DFT results

Q: What does r²SCAN give for La2Au [Pnma, orthorhombic]?
A: The calculated band gap is 0.00 eV.

Q: What does r²SCAN give for an indium-on-palladium substitution in Pt2Pd4B [Fddd, orthorhombic] (1 in 16)?
A: The substitution energy is -1.22 eV.

Task: estimate the PBEsol result for Ni substituting for Cu (next to 4 Al and 8 Cu) in Cu5Al4 [I4/mmm] (1 in 15).
Answer: density of states within about 0.4 eV of the Fermi level 0.286 states/eV per atom

Task: estimate the r²SCAN result for TiIn3 [I4/mmm, tetragonal].
Answer: formation energy -0.13 eV per atom

Task: estimate the HSE06 result for a tungsten-on-palladium substitution in PdAl [P2_13, cubic] (1 in 16).
Answer: density of states within about 0.4 eV of the Fermi level 0.265 states/eV per atom

Task: estimate the PBEsol result for a (100) film of TiSiSb (about 9 Å thick (on the ordered crystal's own axes), with Hf for the outermost Ti).
Answer: mean distance to the nearest neighbour 2.661 Å, height between the outermost atoms 7.455 Å and distance from a replaced site to the nearest atom of the rest of the film 2.662 Å

Task: estimate the optPBE-vdW result for the (11-20) surface of W4Mo3 [R3m] (11.1 Å film).
Answer: density of states within about 0.2 eV of the Fermi level 0.776 states/eV per atom

Q: What does HSE06 give for Sr2Rh4GeSb3 [P-4m2]?
A: The density of states within about 0.4 eV of the Fermi level is 0.478 states/eV per atom.